First-principles data

In4CuAg (I422), Ni at the Ag position, 1 out of 4
functional: DFT (r2SCAN)
density of states within about 0.4 eV of the Fermi level: 0.386 states/eV per atom